DFT results

| compound | space group | theory | electric field gradient (EFG) Vzz at silver nuclei [×10²¹ V/m²] | EFG asymmetry (Ag) | electric field gradient (EFG) Vzz at chromium nuclei [×10²¹ V/m²] | EFG asymmetry (Cr) | magnitude of the Cr quadrupole coupling constant [MHz] | highest-frequency Cr NQR line [MHz] |
|---|---|---|---|---|---|---|---|---|
| Ag₂CrO₂ | P3̄m1, No. 164 | r²SCAN+U | -11.6 | 0.00 | 2.64 | 0.00 | 9.56 | 4.78 |